Calculated properties

Valence-band holes in Sc(NH$_{3}$)Br$_{3}$ (P$\bar{1}$, no. 2) was studied in r2SCAN with spin–orbit coupling, where its Seebeck coefficient at 600 K (doping 1e+18 per cm³) equals 670 μV/K, its Seebeck coefficient at 600 K (doping 1e+19 per cm³) equals 472 μV/K, its Seebeck coefficient at 600 K (doping 1e+20 per cm³) equals 277 μV/K and its Seebeck coefficient at 600 K (doping 1e+21 per cm³) equals 104 μV/K.
Free carriers (electrons) in Ba$_{3}$P$_{14}$ (barium phosphide) (P2$_{1}$/c, no. 14) was studied in HSE06 with spin–orbit coupling, where its Seebeck coefficient at 600 K (doping 1e+18 per cm³) equals -666 μV/K, its Seebeck coefficient at 600 K (doping 1e+19 per cm³) equals -469 μV/K, its Seebeck coefficient at 600 K (doping 1e+20 per cm³) equals -277 μV/K and its Seebeck coefficient at 600 K (doping 1e+21 per cm³) equals -105 μV/K.
Within HSE06 with spin–orbit coupling, valence-band holes in spinel CdAl$_{2}$S$_{4}$ (Fd$\bar{3}$m, no. 227) is found to have a Seebeck coefficient at 600 K (doping 1e+18 per cm³) of 755 μV/K, a Seebeck coefficient at 600 K (doping 1e+19 per cm³) of 557 μV/K, a Seebeck coefficient at 600 K (doping 1e+20 per cm³) of 358 μV/K and a Seebeck coefficient at 600 K (doping 1e+21 per cm³) of 162 μV/K.
Valence-band holes in Cu$_{2}$GeS$_{3}$ (Imm2, no. 44) was studied in r2SCAN with spin–orbit coupling (remark: The undoped crystal's own electrons and holes change the coefficient by 10 μV/K or more up to 10²⁰ per cm³ at 300 K, up to 10²⁰ at 600 K and up to 10²¹ at 900 K, and the second set's often at heavier doping and lower temperature too. Those values, of which some even have their sign reversed, hang on the overlap, and on giving electrons and holes the same relaxation time. r2SCAN can close a real gap. HSE06 gives these bands a gap of 0.65 eV), where its Seebeck coefficient at 600 K (doping 1e+18 per cm³) equals -39 μV/K, its Seebeck coefficient at 600 K (doping 1e+19 per cm³) equals -31 μV/K, its Seebeck coefficient at 600 K (doping 1e+20 per cm³) equals 39 μV/K and its Seebeck coefficient at 600 K (doping 1e+21 per cm³) equals 73 μV/K.
Within HSE06 with spin–orbit coupling, free carriers (electrons) in ordered Hg$_{0.4}$Cd$_{0.4}$Zn$_{0.2}$Se (I$\bar{4}$m2, no. 119) is found to have a Seebeck coefficient at 600 K (doping 1e+18 per cm³) of -261 μV/K and a Seebeck coefficient at 600 K (doping 1e+19 per cm³) of -106 μV/K.
Valence-band holes in SrCu$_{2}$SiSe$_{4}$ (I222, no. 23) was studied in r2SCAN with spin–orbit coupling (remark: The undoped crystal's own electrons and holes change the coefficient by 10 μV/K or more up to 10¹⁸ per cm³ at 900 K, and the second set's often at heavier doping and lower temperature too. Those values hang on the gap, and on giving electrons and holes the same relaxation time. r2SCAN usually makes a gap too narrow. HSE06 gives these bands a gap of 1.31 eV), where its Seebeck coefficient at 600 K (doping 1e+18 per cm³) equals 480 μV/K, its Seebeck coefficient at 600 K (doping 1e+19 per cm³) equals 288 μV/K and its Seebeck coefficient at 600 K (doping 1e+20 per cm³) equals 119 μV/K.
Within HSE06 with spin–orbit coupling, free carriers (electrons) in Ba$_{3}$Sr$_{3}$As$_{4}$P$_{2}$ (P$\bar{6}$2m, no. 189) is found to have a Seebeck coefficient at 600 K (doping 1e+18 per cm³) of -510 μV/K, a Seebeck coefficient at 600 K (doping 1e+19 per cm³) of -315 μV/K, a Seebeck coefficient at 600 K (doping 1e+20 per cm³) of -146 μV/K and a Seebeck coefficient at 600 K (doping 1e+21 per cm³) of -58 μV/K.
Holes in LaSF (P4/nmm) was studied in r2SCAN with spin–orbit coupling, where its Seebeck coefficient at 600 K (doping 1e+18 per cm³) equals 695 μV/K, its Seebeck coefficient at 600 K (doping 1e+19 per cm³) equals 498 μV/K, its Seebeck coefficient at 600 K (doping 1e+20 per cm³) equals 305 μV/K and its Seebeck coefficient at 600 K (doping 1e+21 per cm³) equals 145 μV/K.
Within HSE06 with spin–orbit coupling, valence-band holes in Na$_{3}$Bi intermetallic (Fm$\bar{3}$m, no. 225) is found to have a Seebeck coefficient at 600 K (doping 1e+18 per cm³) of -60 μV/K, a Seebeck coefficient at 600 K (doping 1e+19 per cm³) of 7 μV/K, a Seebeck coefficient at 600 K (doping 1e+20 per cm³) of 183 μV/K and a Seebeck coefficient at 600 K (doping 1e+21 per cm³) of 83 μV/K.
Valence-band holes in ordered Sr$_{0.5}$Ca$_{0.5}$ZrO$_{3}$ (Cmmm, no. 65) was studied in r2SCAN with spin–orbit coupling, where its Seebeck coefficient at 600 K (doping 1e+18 per cm³) equals 785 μV/K, its Seebeck coefficient at 600 K (doping 1e+19 per cm³) equals 587 μV/K, its Seebeck coefficient at 600 K (doping 1e+20 per cm³) equals 391 μV/K and its Seebeck coefficient at 600 K (doping 1e+21 per cm³) equals 214 μV/K.
Within HSE06 with spin–orbit coupling, free carriers (electrons) in Ba$_{2}$SnSbAs (P2$_{1}$/m, no. 11) is found to have a Seebeck coefficient at 600 K (doping 1e+18 per cm³) of -236 μV/K, a Seebeck coefficient at 600 K (doping 1e+19 per cm³) of -233 μV/K and a Seebeck coefficient at 600 K (doping 1e+20 per cm³) of -92 μV/K.
Within r2SCAN with spin–orbit coupling, holes in C2H2BrN3Zn (P21/c) (remark: The holes are so heavy that they may hop rather than move in bands, which the calculation assumes) is found to have a Seebeck coefficient at 600 K (doping 1e+18 per cm³) of 799 μV/K, a Seebeck coefficient at 600 K (doping 1e+19 per cm³) of 600 μV/K, a Seebeck coefficient at 600 K (doping 1e+20 per cm³) of 402 μV/K and a Seebeck coefficient at 600 K (doping 1e+21 per cm³) of 201 μV/K.
Free carriers (electrons) in Mg$_{2}$ZnS$_{3}$ (magnesium zinc sulfide) (Cc, no. 9) was studied in HSE06 with spin–orbit coupling, where its Seebeck coefficient at 600 K (doping 1e+18 per cm³) equals -406 μV/K, its Seebeck coefficient at 600 K (doping 1e+19 per cm³) equals -216 μV/K and its Seebeck coefficient at 600 K (doping 1e+20 per cm³) equals -73 μV/K.
Within HSE06 with spin–orbit coupling, free carriers (electrons) in RbAuF$_{4}$ (rubidium gold fluoride) (I4/mcm, no. 140) is found to have a Seebeck coefficient at 600 K (doping 1e+18 per cm³) of -782 μV/K, a Seebeck coefficient at 600 K (doping 1e+19 per cm³) of -584 μV/K, a Seebeck coefficient at 600 K (doping 1e+20 per cm³) of -386 μV/K and a Seebeck coefficient at 600 K (doping 1e+21 per cm³) of -187 μV/K.
Within r2SCAN with spin–orbit coupling, free carriers (electrons) in Sr$_{6}$TiO$_{8}$ (strontium titanium oxide) (Fm$\bar{3}$m, no. 225) is found to have a Seebeck coefficient at 600 K (doping 1e+18 per cm³) of -758 μV/K, a Seebeck coefficient at 600 K (doping 1e+19 per cm³) of -560 μV/K, a Seebeck coefficient at 600 K (doping 1e+20 per cm³) of -364 μV/K and a Seebeck coefficient at 600 K (doping 1e+21 per cm³) of -180 μV/K.
Free carriers (electrons) in Rb$_{2}$AgTaS$_{4}$ (rubidium silver tantalum sulfide) (Fddd, no. 70) was studied in r2SCAN with spin–orbit coupling, where its Seebeck coefficient at 600 K (doping 1e+18 per cm³) equals -755 μV/K, its Seebeck coefficient at 600 K (doping 1e+19 per cm³) equals -557 μV/K, its Seebeck coefficient at 600 K (doping 1e+20 per cm³) equals -358 μV/K and its Seebeck coefficient at 600 K (doping 1e+21 per cm³) equals -160 μV/K.
Within HSE06 with spin–orbit coupling, valence-band holes in Ba$_{3}$Si$_{4}$P$_{6}$ (P2$_{1}$/m, no. 11) is found to have a Seebeck coefficient at 600 K (doping 1e+18 per cm³) of 533 μV/K, a Seebeck coefficient at 600 K (doping 1e+19 per cm³) of 339 μV/K, a Seebeck coefficient at 600 K (doping 1e+20 per cm³) of 174 μV/K and a Seebeck coefficient at 600 K (doping 1e+21 per cm³) of 70 μV/K.
Free carriers (electrons) in Al$_{2}$O$_{3}$ (aluminum oxide) (C2/m, no. 12) was studied in r2SCAN with spin–orbit coupling, where its Seebeck coefficient at 600 K (doping 1e+18 per cm³) equals -475 μV/K, its Seebeck coefficient at 600 K (doping 1e+19 per cm³) equals -280 μV/K and its Seebeck coefficient at 600 K (doping 1e+20 per cm³) equals -111 μV/K.
Within r2SCAN with spin–orbit coupling, valence-band holes in ScTiTaO$_{6}$ (scandium titanium tantalum oxide) (P4$_{2}$nm, no. 102) is found to have a Seebeck coefficient at 600 K (doping 1e+18 per cm³) of 674 μV/K, a Seebeck coefficient at 600 K (doping 1e+19 per cm³) of 476 μV/K, a Seebeck coefficient at 600 K (doping 1e+20 per cm³) of 280 μV/K and a Seebeck coefficient at 600 K (doping 1e+21 per cm³) of 108 μV/K.
Holes in Ca2ScGaS5 (Cmc21) was studied in HSE06 with spin–orbit coupling, where its Seebeck coefficient at 600 K (doping 1e+18 per cm³) equals 646 μV/K, its Seebeck coefficient at 600 K (doping 1e+19 per cm³) equals 450 μV/K, its Seebeck coefficient at 600 K (doping 1e+20 per cm³) equals 263 μV/K and its Seebeck coefficient at 600 K (doping 1e+21 per cm³) equals 113 μV/K.
Within r2SCAN with spin–orbit coupling, valence-band holes in ZnBeS$_{2}$ (zinc beryllium sulfide) (Cm, no. 8) is found to have a Seebeck coefficient at 600 K (doping 1e+18 per cm³) of 605 μV/K, a Seebeck coefficient at 600 K (doping 1e+19 per cm³) of 408 μV/K, a Seebeck coefficient at 600 K (doping 1e+20 per cm³) of 226 μV/K and a Seebeck coefficient at 600 K (doping 1e+21 per cm³) of 111 μV/K.
Free carriers (electrons) in AgZnInSe$_{3}$ (silver zinc indium selenide) (Cm, no. 8) was studied in HSE06 with spin–orbit coupling, where its Seebeck coefficient at 600 K (doping 1e+18 per cm³) equals -307 μV/K, its Seebeck coefficient at 600 K (doping 1e+19 per cm³) equals -135 μV/K and its Seebeck coefficient at 600 K (doping 1e+20 per cm³) equals -43 μV/K.
Within r2SCAN with spin–orbit coupling, electrons in Li2TaNbO6 (P4mm) is found to have a Seebeck coefficient at 600 K (doping 1e+18 per cm³) of -618 μV/K, a Seebeck coefficient at 600 K (doping 1e+19 per cm³) of -420 μV/K, a Seebeck coefficient at 600 K (doping 1e+20 per cm³) of -224 μV/K and a Seebeck coefficient at 600 K (doping 1e+21 per cm³) of -53 μV/K.
Valence-band holes in Sc$_{2}$S$_{3}$ (scandium sulfide) (C2/m, no. 12) was studied in HSE06 with spin–orbit coupling, where its Seebeck coefficient at 600 K (doping 1e+18 per cm³) equals 608 μV/K, its Seebeck coefficient at 600 K (doping 1e+19 per cm³) equals 411 μV/K, its Seebeck coefficient at 600 K (doping 1e+20 per cm³) equals 227 μV/K and its Seebeck coefficient at 600 K (doping 1e+21 per cm³) equals 92 μV/K.
Valence-band holes in Ag$_{4}$HgGe$_{2}$S$_{7}$ (Cc, no. 9) was studied in r2SCAN with spin–orbit coupling (remark: The undoped crystal's own electrons and holes change the coefficient by 10 μV/K or more up to 10¹⁹ per cm³ at 900 K, and the second set's often at heavier doping and lower temperature too. Those values, of which some even have their sign reversed, hang on the gap, and on giving electrons and holes the same relaxation time. r2SCAN usually makes a gap too narrow. HSE06 gives these bands a gap of 1.62 eV), where its Seebeck coefficient at 600 K (doping 1e+18 per cm³) equals 659 μV/K, its Seebeck coefficient at 600 K (doping 1e+19 per cm³) equals 462 μV/K, its Seebeck coefficient at 600 K (doping 1e+20 per cm³) equals 265 μV/K and its Seebeck coefficient at 600 K (doping 1e+21 per cm³) equals 82 μV/K.
Within r2SCAN with spin–orbit coupling, free carriers (electrons) in SrTa$_{2}$V$_{2}$O$_{11}$ (strontium tantalum vanadium oxide) (Cm, no. 8) is found to have a Seebeck coefficient at 600 K (doping 1e+18 per cm³) of -624 μV/K, a Seebeck coefficient at 600 K (doping 1e+19 per cm³) of -426 μV/K, a Seebeck coefficient at 600 K (doping 1e+20 per cm³) of -238 μV/K and a Seebeck coefficient at 600 K (doping 1e+21 per cm³) of -106 μV/K.
Within HSE06 with spin–orbit coupling, valence-band holes in Ag$_{3}$AsO$_{4}$ (R3c, no. 161) is found to have a Seebeck coefficient at 600 K (doping 1e+18 per cm³) of 768 μV/K, a Seebeck coefficient at 600 K (doping 1e+19 per cm³) of 570 μV/K, a Seebeck coefficient at 600 K (doping 1e+20 per cm³) of 372 μV/K and a Seebeck coefficient at 600 K (doping 1e+21 per cm³) of 178 μV/K.
Within HSE06 with spin–orbit coupling, holes in Sr7W4O19 (C2/m) (remark: The holes are so heavy that they may hop rather than move in bands, which the calculation assumes) is found to have a Seebeck coefficient at 600 K (doping 1e+18 per cm³) of 828 μV/K, a Seebeck coefficient at 600 K (doping 1e+19 per cm³) of 630 μV/K, a Seebeck coefficient at 600 K (doping 1e+20 per cm³) of 432 μV/K and a Seebeck coefficient at 600 K (doping 1e+21 per cm³) of 234 μV/K.
Within HSE06 with spin–orbit coupling, holes in ZnWO4 (C2/c) is found to have a Seebeck coefficient at 600 K (doping 1e+18 per cm³) of 726 μV/K, a Seebeck coefficient at 600 K (doping 1e+19 per cm³) of 528 μV/K, a Seebeck coefficient at 600 K (doping 1e+20 per cm³) of 332 μV/K and a Seebeck coefficient at 600 K (doping 1e+21 per cm³) of 151 μV/K.
Within r2SCAN with spin–orbit coupling, free carriers (electrons) in Y$_{6}$MoO$_{12}$ (yttrium molybdenum oxide) (R$\bar{3}$, no. 148) (remark: The electrons are so heavy that they may hop rather than move in bands, which the calculation assumes) is found to have a Seebeck coefficient at 600 K (doping 1e+18 per cm³) of -776 μV/K, a Seebeck coefficient at 600 K (doping 1e+19 per cm³) of -578 μV/K, a Seebeck coefficient at 600 K (doping 1e+20 per cm³) of -379 μV/K and a Seebeck coefficient at 600 K (doping 1e+21 per cm³) of -176 μV/K.
Within HSE06 with spin–orbit coupling, free carriers (electrons) in Pb$_{2}$O$_{3}$ (lead oxide) (P2$_{1}$/c, no. 14) is found to have a Seebeck coefficient at 600 K (doping 1e+18 per cm³) of -671 μV/K, a Seebeck coefficient at 600 K (doping 1e+19 per cm³) of -473 μV/K, a Seebeck coefficient at 600 K (doping 1e+20 per cm³) of -276 μV/K and a Seebeck coefficient at 600 K (doping 1e+21 per cm³) of -89 μV/K.
Within r2SCAN with spin–orbit coupling, valence-band holes in RbNaMgP$_{2}$O$_{7}$ (Cmc2$_{1}$, no. 36) is found to have a Seebeck coefficient at 600 K (doping 1e+18 per cm³) of 778 μV/K, a Seebeck coefficient at 600 K (doping 1e+19 per cm³) of 580 μV/K, a Seebeck coefficient at 600 K (doping 1e+20 per cm³) of 381 μV/K and a Seebeck coefficient at 600 K (doping 1e+21 per cm³) of 177 μV/K.